{"formula": "amorphous Al2O3 surface bearing 7.2 OH groups per nm²", "case": "reaction MoOCl4 → MoOCl3* + Cl*, slab cell with a surface area of 1.11 nm²", "xc": "r²SCAN+rVV10", "remark": "one patch of a glass that a learned potential made; the saddle may be that of another motion; the slab has a lower form", "q_B(reacting Al, TS) from Bader charge analysis [e]": 2.58, "q_B(reacting O, TS) from Bader charge analysis [e]": -1.33, "q_B(reacting Mo, TS) from Bader charge analysis [e]": 2.42, "q_B(reacting Cl, TS) from Bader charge analysis [e]": -0.83}